First-principles data

Crystal  Space group  System  Theory  Remark  Result
InGa2Al2N5  R3m  neutral Cu interstitial, 30-atom cell  GGA-PBEsol  -  largest shift of a host atom 0.144 Å
MoSi3C4  Cm, no. 8  -  GFN1-xTB (tight binding)  -  density of states within about 0.4 eV of the Fermi level 0.273 states/eV per atom
AuCuSn2(10-10)  P-3m1, no. 164  film 3.7 angstroms in thickness  rev-vdW-DF2  -  density of states within about 0.2 eV of the Fermi level 0.567 states/eV per atom
CaGa2(10-10)  P6_3/mmc, no. 194  film 15.3 angstroms in thickness  PET-OMat-S (machine-learned potential)  -  surface energy 1.1 J/m²
ferrous oxide (FeO)  P4_2/mmc, no. 131  (101) facet, film 4.8 angstroms in thickness  revPBE  not the ground state  net moment 1.5 μB per atom
Ta4Zn5  I4/mmm, no. 139  Ag substituting for Zn (12-fold site), with 20% silver  vdW-DF-cx  -  density of states within about 0.4 eV of the Fermi level 0.535 states/eV per atom
BiSbSe3  R3m, no. 160  -  PET-OMat-S+D3(BJ) (machine-learned potential)  -  volume 27 Å³ per atom
manganese monoxide (MnO)  R-3m, no. 166  neutral O vacancy, manganese-rich, 28 atoms/cell  GGA-PBEsol  -  defect formation energy 1.6 eV